DFT results

With r2SCAN, we obtain for the (100) surface of orthorhombic FeSeO4 (space group Pmn21, orthorhombic) (11.9 Å film) (remark: not the ground state) an electron affinity (EA) of 4.81 eV.
With r2SCAN, we obtain for the (100) surface of monoclinic Al3PAs2 (space group C2, monoclinic) (17.8 Å film) an electron affinity (EA) of 4.34 eV.
Calculations on the (11-20) surface of SrCu2Se2 (space group P-3m1) (8.2 Å film) with r2SCAN yield an electron affinity (EA) of 2.48 eV.
With PBEsol, we obtain for the (010) surface of monoclinic BaV2O6 (space group P21/c, monoclinic) (10.6 Å film) an electron affinity (EA) of 4.50 eV.